Calculated properties

Calculations on tetragonal Fe₂Zr (I4₁/amd, tetragonal) (under -1.5% of biaxial strain in the (001) plane) with PBEsol yield a unit-cell edge length a of 4.818 Å and a cell length c of 7.034 Å.
Calculations on cubic Au₄PdU (F4̄3m, cubic) with PBEsol yield a unit-cell edge length a of 7.611 Å, a mass per unit volume of 17.06 g/cm^3, a ⟨dNN⟩ of 2.841 Å and a Pd–neighbour distance averaged over the 16 closest atoms of 3.190 Å.
Calculations on Br substituting for F (2-fold site) in SrYF5 (C2/c) (1 in 20) with HSE06 yield a calculated max. energy gap near EF of 7.527 eV and a calculated E_gap (HOMO-LUMO) of 7.527 eV.
With PBEsol, we obtain for Nb substituting for Ta in tetragonal Na₃S₄Ta (I4̄2m, tetragonal) (1 in 5) a substitution energy E_sub of 0.2 eV.